Computed values

compound; space group; system; functional; remark; result
alpha-quartz SiO2; P3221; interstitial B, net spin 0 μB at charge -1 and 1 μB at charge -2, in a metastable form at charge -2; r²SCAN; such barriers missed their lab check, and real ones can be far lower; classical e⁻ capture barrier (CCD curve crossing, q_initial = -1) 0.32 eV
disilicon dinitride oxide; Cmc21; P incorporated on the Si sublattice, N↑ − N↓ equivalent to 0 μB at q = +1 and 1 μB at q = 0; r²SCAN; "one charge is never the lowest (negative U); from an extrapolated curve; such barriers missed their lab check, and real ones can be far lower"; "classical e⁻ capture barrier (CCD curve crossing, q_initial = +1) 0.20 eV; Marcus barrier for electron capture in charge state +1 0.21 eV; Marcus barrier for hole capture in charge state 0 0.47 eV"
rutile tin dioxide; -; C incorporated on the O sublattice, N↑ − N↓ equivalent to 0 μB at q = 0 and 1 μB at q = -1; HISS; "one charge is never the lowest (negative U); a lower electronic state was found; such barriers missed their lab check, and real ones can be far lower"; "classical e⁻ capture barrier (CCD curve crossing, q_initial = 0) 0.04 eV; Marcus barrier for electron capture in charge state 0 0.04 eV; Eb,p (classical, CC diagram, q = -1 before capture) 1.03 eV; Marcus barrier for hole capture in charge state -1 0.95 eV"
cubic indium oxide; -; Mn incorporated on the In sublattice, on In bonded to 6 O at 2.18 Å on average, magnetization 3 μB per cell at charge +1 and 4 μB per cell at charge 0, not the lowest-energy form at charge 0; DD-r2SCAN; "the host also self-traps holes; from an extrapolated curve; such barriers missed their lab check, and real ones can be far lower"; Eb,p (classical, CC diagram, q = 0 before capture) 0.26 eV
beta-gallium oxide; -; complex of F incorporated on the O sublattice and a Ga monovacancy, with the Ga site 4-coordinated by O (⟨d⟩ = 1.84 Å) and the O site 3-coordinated by Ga (⟨d⟩ = 1.91 Å), net spin moment 3 μ_B at q = +1, 2 μ_B at q = 0, q = +1 metastable; HSE; "the carrier changes its orbital on the way; from an extrapolated curve; such barriers missed their lab check, and real ones can be far lower"; "classical e⁻ capture barrier (CCD curve crossing, q_initial = +1) 0.94 eV; Marcus barrier for electron capture in charge state +1 1.28 eV"
IGZO; P2/m; complex of W incorporated on the In sublattice and an interstitial F atom, cation-ordered model, 6-fold O-coordinated In site, mean neighbour distance 2.19 Å, spin moment 0 μB at charge +2 and 1 μB at charge +1, higher-energy local minimum at charge +1; r²SCAN; such barriers missed their lab check, and real ones can be far lower; "classical e⁻ capture barrier (CCD curve crossing, q_initial = +2) 0.12 eV; Eb,p (classical, CC diagram, q = +1 before capture) 0.11 eV"
HZO; Pc; complex of Mg incorporated on the Hf sublattice and an interstitial H atom, N↑ − N↓ equivalent to 1 μB at q = -2 and 0 μB at q = -3; HISS; "one charge is never the lowest (negative U); the pair isn't bound at some charges; one vibration describes it poorly; the host also self-traps holes; such barriers missed their lab check, and real ones can be far lower"; Eb,p (classical, CC diagram, q = -3 before capture) 0.66 eV
m-zirconia; -; O self-interstitial, N↑ − N↓ equivalent to 1 μB at q = -1 and 0 μB at q = -2; HISS; "one charge is never the lowest (negative U); such barriers missed their lab check, and real ones can be far lower"; "classical e⁻ capture barrier (CCD curve crossing, q_initial = -1) 0.28 eV; Marcus barrier for electron capture in charge state -1 0.38 eV"
corundum (alumina); -; Na incorporated on the Al sublattice, spin-polarized, total moment 2 μB at charge state +2 and 3 μB at charge state +1, not the lowest-energy structure but a metastable one at charge state +1; HISS; "the spin is unsure; a lower electronic state was found; the carrier changes its orbital on the way; from an extrapolated curve; such barriers missed their lab check, and real ones can be far lower"; "classical e⁻ capture barrier (CCD curve crossing, q_initial = +2) 0.50 eV; Marcus barrier for electron capture in charge state +2 0.25 eV; Eb,p (classical, CC diagram, q = +1 before capture) 0.87 eV; Marcus barrier for hole capture in charge state +1 1.02 eV"
fluorite calcium fluoride; -; Ca monovacancy, N↑ − N↓ equivalent to 1 μB at q = +1 and 0 μB at q = 0; HISS; "one vibration describes it poorly; such barriers missed their lab check, and real ones can be far lower"; classical e⁻ capture barrier (CCD curve crossing, q_initial = +1) 1.98 eV
h-boron nitride; -; N-on-B antisite, N↑ − N↓ equivalent to 0 μB at q = 0 and 1 μB at q = -1; r²SCAN; "the same atoms are lower as another defect; one vibration describes it poorly; such barriers missed their lab check, and real ones can be far lower"; classical e⁻ capture barrier (CCD curve crossing, q_initial = 0) 0.49 eV
4H-silicon carbide; -; complex of P incorporated on the Si sublattice and a Si monovacancy, hexagonal and quasi-cubic Si sites, net spin 3 μB at charge 0 and 2 μB at charge -1, metastable configuration at charge -1; HISS; "the spin is unsure; from an extrapolated curve; such barriers missed their lab check, and real ones can be far lower"; Eb,p (classical, CC diagram, q = -1 before capture) 2.35 eV